Simulation summary

compound & case & method & remark & r‡(C–C), breaking bond [Å] & absolute value of the transition-state imaginary frequency, frozen slab [cm^-1] & q$_{Bader}$(ads) at the TS [e] & ΔE$_{ZPE}$‡ for the forward reaction [eV] \\
\hline
reaction iPr-dad* → 2 CH3CH(CH3)NCH* on Al/Ni-terminated NiAl(110) & iPr-dad: 1,4-diisopropyl-1,4-diazabutadiene & rev-vdW-DF2 & - & 1.93 & 444 & -1.67 & -0.08 \\
the reaction (CH3)3CN* → CH3C(CH3)N* + CH3* on N-terminated ε-TaN(10-11) & - & rev-vdW-DF2 & - & 2.19 & 357 & -1.05 & -0.08 \\
the reaction chain-C6* → 2 CCC* on Al-terminated γ-TiAl(110) & chain-C6: a chain of bare carbon atoms & rev-vdW-DF2 & - & 2.10 & 400 & -5.67 & -0.06 \\
the reaction C2H4* → 2 CH2* on Al/Rh-terminated RhAl(110) & - & rev-vdW-DF2 & - & 2.10 & 488 & -0.98 & -0.14 \\
c-[CCH(O)CH$_2$CH$_2$CCHCH$_2$CH]* → CCHCH$_2$CHCCH$_2$CH$_2$CHO* on Ir(111) & - & rev-vdW-DF2 & - & 2.09 & 517 & -0.73 & -0.08 \\
the reaction CHCCHCCH* → CHCCH* + CHC* on Si-terminated PtSi(011) (axes b < a < c) & - & rev-vdW-DF2 & a much lower path may exist & 2.15 & 373 & -1.85 & -0.11 \\
CHCHO* fragmentation step giving HCO* + CH* on an Ru(10-11) slab & - & rev-vdW-DF2 & - & 1.71 & 474 & -0.89 & -0.11 \\
the reaction C2H4* → 2 CH2* on Si-terminated NiSi2(111) & - & rev-vdW-DF2 & the barrier may be too low, as DFT didn't follow the whole path & 2.28 & 153 & -1.48 & -0.08 \\
surface reaction CH$_2$C_ads → CH$_2$_ads + C$_{ads}$ at the Si-terminated (110) surface of Mo$_3$Si & - & rev-vdW-DF2 & - & 2.08 & 450 & -2.06 & -0.09 \\
CH$_2$CC* fragmentation step giving CH$_2$* + C2* on an Mo(111) slab & - & rev-vdW-DF2 & - & 1.91 & 383 & -2.00 & -0.09 \\
surface reaction CH$_2$C_ads → CH$_2$_ads + C$_{ads}$ at the Si-terminated (10-12) surface of TaSi$_2$ & - & rev-vdW-DF2 & - & 2.20 & 189 & -2.36 & -0.07 \\
CHCHCHC* → CHCHC* + CH* on Co/Si-terminated CoSi(100) & - & rev-vdW-DF2 & - & 2.04 & 449 & -2.72 & -0.09 \\
the reaction C2H5* → CH3* + CH2* on Mo/N-terminated β-Mo2N(001) & - & rev-vdW-DF2 & - & 2.06 & 589 & -0.67 & -0.13 \\
CH$_3$C(CH)N* fragmentation step giving CH$_3$CN* + CH* on an Ni(111) slab & - & rev-vdW-DF2 & - & 1.97 & 416 & -0.82 & -0.08 \\
CH$_2$CH* fragmentation step giving CH$_2$* + CH* on an Cu(111) slab & - & rev-vdW-DF2 & - & 2.29 & 113 & -0.84 & -0.11 \\
surface reaction CHCHCC_ads → CHCHC_ads + C$_{ads}$ at the Al-terminated (110) surface of Al$_3$Ti & - & rev-vdW-DF2 & - & 2.14 & 304 & -4.77 & -0.06 \\
C–C bond cleavage in C2* to give 2 C* on W(110) & - & rev-vdW-DF2 & - & 2.04 & 431 & -1.94 & -0.08 \\
the reaction CCCCC* → CCCC* + C* on Si-terminated IrSi(011) (axes b < a < c) & - & rev-vdW-DF2 & - & 2.15 & 330 & -1.79 & -0.07 \\
bond scission of adsorbed CCCCC that gives CCC* and C2* on Si-terminated C54-type TiSi$_2$(111) & - & rev-vdW-DF2 & the surface itself rearranges; a much lower path may exist & 1.77 & 241 & -4.88 & -0.09 \\
CH$_3$C(CH$_3$)CH$_3$* → CH$_3$CCH$_3$* + CH$_3$* on N/Ti-terminated TiN(100) & - & rev-vdW-DF2 & - & 2.43 & 425 & -0.69 & -0.13 \\
splitting of chemisorbed or physisorbed C$_2$H$_5$ into CH$_3$* + CH$_2$* on aluminum-terminated θ-CuAl$_2$(001) & - & rev-vdW-DF2 & - & 2.18 & 541 & -1.26 & -0.13 \\
reaction cyclo[C(CH)CHCHCHCH]* → cyclo[CCHCHCHCH]* + CH* on Ni-terminated δ-Ni2Si(100) (axes b < a < c) & - & rev-vdW-DF2 & - & 2.00 & 366 & -1.19 & -0.10 \\
the reaction CH2C* → CH2* + C* on Si-terminated Mo5Si3(110) & - & rev-vdW-DF2 & the barrier may be too low, as DFT didn't follow the whole path & 2.20 & 212 & -2.04 & -0.07 \\
the reaction CH2CC(C)CHCHC* → CH2CCCHCHC* + C* on Ni/Si-terminated NiSi(111) & - & rev-vdW-DF2 & - & 2.27 & 222 & -4.53 & -0.07 \\